| Formula | Space group | Case | Theory | Remark | Formation energy E_f [eV] | experiment |
|---|---|---|---|---|---|---|
| TiO2-II | - | neutral Ti vacancy defect (Vac_Ti), O-rich environment, 24 atoms per supercell | vdW-DF-cx | doubtful: it includes the strain energy of another functional's geometry | 5.44 | - |
| ordered SnS1.5Se0.5 | Ima2 | neutral H in an interstitial position (H_i), 24-atom supercell, referenced to the pure elements | DFT (PBE) | - | 0.40 | - |
| trigonal Te | - | neutral vacancy (Vac_Te), 27-atom supercell, referenced to the pure elements | PBE+D4 | doubtful: it includes the strain energy of another functional's geometry | 1.46 | Te (P3121): vacancy formation energy = 0.8 eV (single crystal, approximate, from quenched-in acceptor concentration attributed to vacancies, quenching) |
| TiNbC2 | R-3m | neutral Nb vacancy, 28-atom cell, from the pure elements | DFT (r2SCAN) | doubtful: it includes the strain energy of another functional's geometry | 6.10 | - |
| B2 ZrRu | Pm-3m | neutral Zr-on-Ru antisite, 32-atom cell, Zr-rich | MACE-MPA-0 (machine-learned potential) | - | 1.12 | - |
| NbSi3C4 | R3m | neutral Nb on the Si site (Nb_Si) (site 1 of 3), 32-atom supercell, referenced to the pure elements | PET-OMat-S (machine-learned potential) | - | 1.57 | - |
| Ti2CGe MAX phase | - | neutral C vacancy defect (Vac_C), 32-atom supercell, referenced to the pure elements | DFT (PBEsol) | doubtful | 3.06 | - |
| Sn2GeSe6 | P-31m | neutral Se vacancy defect (Vac_Se), 27-atom supercell, referenced to the pure elements | rev-vdW-DF2 | doubtful | 0.61 | - |
| Hf3Ti3N4O6 | Amm2 | neutral Hf-on-Ti antisite (next to 2 N and 4 O), 48-atom cell, from the pure elements | DFT (r2SCAN) | doubtful | -1.00 | - |
| AlBNP | P3m1 | neutral N vacancy, under -1% of biaxial strain in the (0001) plane (on the ordered crystal's own axes), 36-atom cell, from the pure elements | MACE-MPA-0 (machine-learned potential) | - | 3.51 | - |
| ordered Ga0.25Al0.75P0.25Sb0.25As0.5 | Amm2 | neutral Al vacancy defect (Vac_Al) (next to 2 As, 1 P and 1 Sb), 32-atom supercell, referenced to the pure elements | DFT (PBE) | - | 2.72 | - |
| wurtzite GaP | P63mc | neutral native P interstitial (P_i), Ga-rich environment, 36 atoms per supercell | DFT (PBE) | doubtful: it includes the strain energy of another functional's geometry | 4.63 | - |
| BaSrRu2O6 | Amm2 | neutral O vacancy (site 3 of 4), 30-atom cell, from the pure elements | MACE-MPA-0 (machine-learned potential) | - | 3.55 | - |
| CuPt-ordered InAlP2 | R3m | neutral P vacancy (next to 1 Al and 3 In), 28-atom cell, from the pure elements | DFT (PBEsol) | - | 2.51 | - |
| CdCl2 | R-3m | neutral Cl vacancy defect (Vac_Cl), Cd-rich environment, 48 atoms per supercell | PBE+D3(BJ) | - | 1.76 | - |
| ordered In0.5Al0.5P0.5As0.5 | R3m | neutral O in an interstitial position (O_i), 28-atom supercell, referenced to the pure elements | MACE-MPA-0+D3(BJ) (machine-learned potential) | - | -2.68 | - |
| HfPtSi | Pnma | neutral Hf vacancy, 24-atom cell, from the pure elements | PET-MAD-S 1.6+D3(BJ) (machine-learned potential) | - | 3.79 | - |
| ordered Ga0.625Al0.375As | P3m1 | neutral As on the Al site (As_Al) (site 3 of 3), 48-atom supercell, referenced to the pure elements | SevenNet-l3i5 (machine-learned potential) | - | 1.39 | - |
| monoclinic NaOH | - | neutral native O interstitial (O_i), 24-atom supercell, referenced to the pure elements | DFT (PBE) | - | 2.06 | - |
| ScInCS | P3m1 | neutral S vacancy, 36-atom cell, from the pure elements | AM05 | doubtful: it includes the strain energy of another functional's geometry | 3.52 | - |
| YNi2B2C | I4/mmm | neutral C vacancy defect (Vac_C), 30-atom supercell, referenced to the pure elements | DFT (PBEsol) | - | 0.75 | - |
| GeSi2N4 | Pm | neutral Ge-on-Si antisite (site 1 of 4), 28-atom cell, from the pure elements | DFT (PBEsol) | doubtful: it includes the strain energy of another functional's geometry | 2.36 | - |
| Ti5Nb | P6/mmm | neutral Nb on the Ti site (Nb_Ti) (14-fold site), Ti-rich environment, 36 atoms per supercell | r²SCAN+SOC | doubtful: it includes the strain energy of another functional's geometry | 0.16 | - |
| Cd3Hg3Se5Te | P3m1 | neutral Se vacancy defect (Vac_Se) (site 5 of 5), 36-atom supercell, referenced to the pure elements | DFT (PBEsol) | - | 1.58 | - |
| Y2PtZn | P4/mmm | neutral Zn vacancy, 32-atom cell, from the pure elements | DFT (PBE) | - | 1.22 | - |
| ordered Hf0.25Ti0.75O2 | C222 | neutral O vacancy defect (Vac_O) (site 2 of 3), 36-atom supercell, referenced to the pure elements | DFT (PBEsol) | - | 5.10 | - |
| GeSi4C | Imm2 | neutral Si vacancy defect (Vac_Si) (site 4 of 4), 30-atom supercell, referenced to the pure elements | SevenNet-l3i5 (machine-learned potential) | doubtful: it relaxed to a cell whose proportions differ from the given one's by over 8% | 1.77 | - |
| Si4GeC3 | P-43m | neutral Ge vacancy defect (Vac_Ge), 32-atom supercell, referenced to the pure elements | PET-OMAD-S (machine-learned potential) | - | 0.90 | - |
| CuPt-ordered GaP0.5As0.5 | R3m | neutral P vacancy defect (Vac_P), 28-atom supercell, referenced to the pure elements | DFT (PBEsol) | - | 3.48 | - |
| InGa3Al2N6 | Cm | neutral Al vacancy defect (Vac_Al) (site 1 of 2), 36-atom supercell, referenced to the pure elements | PET-OMat-S+D3(BJ) (machine-learned potential) | - | 9.62 | - |
| CaS | I4/mmm | neutral Ca vacancy defect (Vac_Ca), biaxially strained by -1.5% in the (001) plane, supercell of 32 atoms, calcium-rich | DFT (PBE) | - | 7.22 | - |
| KLaTi2O6 | P4/mmm | neutral K vacancy, 40-atom cell, from the pure elements | SevenNet-0 (machine-learned potential) | - | 3.18 | - |